First-principles data

DFT (r2SCAN) run on AlIn2Ti2Zr [I4/mmm] finished: electronic DOS in a window of about ±0.4 eV centered on the Fermi energy = 0.728 states/eV per atom
DFT (r2SCAN) run on CdIn2Pt9 [P-3m1] finished: electronic DOS in a window of about ±0.4 eV centered on the Fermi energy = 0.717 states/eV per atom, highest Γ-point phonon frequency of the simulation cell = 183.8 cm⁻¹, energy relative to the composition-weighted average of Pt3In and Pt3Cd in their Pm-3m forms = 0.620 meV per atom
LDA (VWN) run on Cu2Ti [P6/mmm] finished: electronic DOS in a window of about ±0.4 eV centered on the Fermi energy = 0.723 states/eV per atom
AM05 run on Ca3MgN4Rh4 [I-42m] finished: electronic DOS in a window of about ±0.4 eV centered on the Fermi energy = 0.433 states/eV per atom, energy relative to the composition-weighted average of CaRhN and MgRhN in their P42/mmc forms = -0.120 meV per atom
DFT-PBEsol run on B2 ScRu [Pm-3m] finished: electronic DOS in a window of about ±0.4 eV centered on the Fermi energy = 0.912 states/eV per atom, GH = 58.08 GPa, Young's modulus (Voigt–Reuss–Hill average) = 155.1 GPa, elastic stiffness coefficient c11 = 258.1 GPa, elastic stiffness coefficient c12 = 105.8 GPa, elastic stiffness coefficient c44 = 48.39 GPa; vs lab value: Young's modulus = 155 GPa (B2)
TM run on S3Se2TeTi3 [Cm] finished: electronic DOS in a window of about ±0.4 eV centered on the Fermi energy = 0.358 states/eV per atom
rVV10 run on ordered Ta0.5Nb0.5Co5 [C2/m] finished: electronic DOS in a window of about ±0.4 eV centered on the Fermi energy = 1.138 states/eV per atom, spin polarisation in the vicinity of the Fermi level = -36.51 %, largest single-site spin moment (m_max) = 1.287 μB
HLE17 run on Ga5AlPN5 [P3m1] finished: electronic DOS in a window of about ±0.4 eV centered on the Fermi energy = 0.036 states/eV per atom
optB86b-vdW run on HfIn6Sc4Ti [I4/mmm], (001) plane strained biaxially by +2.25% finished: electronic DOS in a window of about ±0.4 eV centered on the Fermi energy = 0.922 states/eV per atom, largest single-site spin moment (m_max) = 0.000 μB
hybrid DFT (HSE06) run on Sn3BiSbSe6 [P312] finished: electronic DOS in a window of about ±0.4 eV centered on the Fermi energy = 0.083 states/eV per atom, highest Γ-point phonon frequency of the simulation cell = 166.3 cm⁻¹
hybrid DFT (HSE06) run on IrNb3Ni2 [P4/mmm] finished: electronic DOS in a window of about ±0.4 eV centered on the Fermi energy = 0.673 states/eV per atom
rVV10 run on Hf2SSeTe4Zr [Cm] finished: electronic DOS in a window of about ±0.4 eV centered on the Fermi energy = 0.258 states/eV per atom, energy relative to the composition-weighted average of Hf2ZrS5Se and Hf2ZrTe5Se in their Cm forms = 8.894 meV per atom
r2SCAN+rVV10 run on Cu3MnNi4 [Fmm2] finished: electronic DOS in a window of about ±0.4 eV centered on the Fermi energy = 0.756 states/eV per atom, spin polarisation in the vicinity of the Fermi level = -55.92 %, largest single-site spin moment (m_max) = 3.768 μB
DFT (LDA) run on CuNi2 [P-3m1] finished: electronic DOS in a window of about ±0.4 eV centered on the Fermi energy = 1.406 states/eV per atom, spin polarisation in the vicinity of the Fermi level = -35.42 %, largest single-site spin moment (m_max) = 0.379 μB
r2SCAN+rVV10 run on Hf4S3Se2Te3 [P3m1] finished: electronic DOS in a window of about ±0.4 eV centered on the Fermi energy = 0.317 states/eV per atom
DFT (r2SCAN) run on C6Co3LuSc2 [C2] finished: electronic DOS in a window of about ±0.4 eV centered on the Fermi energy = 0.399 states/eV per atom, highest Γ-point phonon frequency of the simulation cell = 1365 cm⁻¹, energy relative to the composition-weighted average of ScCoC2 and LuCoC2 in their Amm2 forms = 6.525 meV per atom
hybrid DFT (HSE06) run on Al3FeMnZn [I4/mmm] (remark: doubtful: it relaxed to a cell whose proportions differ from the given one's by over 8%) finished: electronic DOS in a window of about ±0.4 eV centered on the Fermi energy = 0.249 states/eV per atom, spin polarisation in the vicinity of the Fermi level = -19.43 %, largest single-site spin moment (m_max) = 3.838 μB
DFT-PBEsol run on Au5Cr [C2/m] (remark: not the ground state) finished: electronic DOS in a window of about ±0.4 eV centered on the Fermi energy = 0.478 states/eV per atom, spin polarisation in the vicinity of the Fermi level = 27.61 %, largest single-site spin moment (m_max) = 3.679 μB
DFT-PBEsol run on alpha-tungsten carbide finished: electronic DOS in a window of about ±0.4 eV centered on the Fermi energy = 0.162 states/eV per atom
DFT-PBEsol run on AgPdZr [I4mm] finished: electronic DOS in a window of about ±0.4 eV centered on the Fermi energy = 0.485 states/eV per atom
rMS-RPBEl run on Al2TeSe [C2] finished: electronic DOS in a window of about ±0.4 eV centered on the Fermi energy = 0.387 states/eV per atom, energy relative to the composition-weighted average of AlTe and AlSe in their Fm-3m forms = 13.96 meV per atom
OFR2 run on AuRu [Fddd] finished: electronic DOS in a window of about ±0.4 eV centered on the Fermi energy = 1.071 states/eV per atom
TM run on FeIr3 [P4/mmm] finished: electronic DOS in a window of about ±0.4 eV centered on the Fermi energy = 1.026 states/eV per atom, largest single-site spin moment (m_max) = 2.659 μB
DFT-PBEsol run on InNb3 [P4/mmm] finished: electronic DOS in a window of about ±0.4 eV centered on the Fermi energy = 0.648 states/eV per atom